{"formula": "LaCe2SnO", "sg": "P4/mmm", "xc": "PBEsol+U", "density of states within about 0.2 eV of the Fermi energy [states/eV per atom]": 2.184, "spin polarization around the Fermi energy [%]": 35.94, "largest atomic spin magnetic moment [μB]": 0.565}
{"formula": "AlB4NAs4", "sg": "R3m", "case": "at 5 gigapascals", "xc": "DFT-LDA", "remark": "doubtful", "density of states within about 0.2 eV of the Fermi energy [states/eV per atom]": 0.141}
{"formula": "GeSeTe", "case": "free-standing 2D crystal", "xc": "HSE06 hybrid DFT", "density of states within about 0.2 eV of the Fermi energy [states/eV per atom]": 0.319}
{"formula": "SnGeTe3", "sg": "P-31m", "case": "biaxially strained by -3% in the (0001) plane", "xc": "r2SCAN+rVV10", "density of states within about 0.2 eV of the Fermi energy [states/eV per atom]": 0.305, "energy difference ΔE with respect to the unstrained lattice [meV atom⁻¹]": 14.47, "mean in-plane normal stress in the tension-positive convention [GPa]": -2.506}